formula & symmetry & functional & lowest Γ-point phonon frequency excluding acoustic modes (imaginary reported as negative) [cm⁻¹] \\
\hline
LuIn3 & Pm-3m & revPBE & 79.87 \\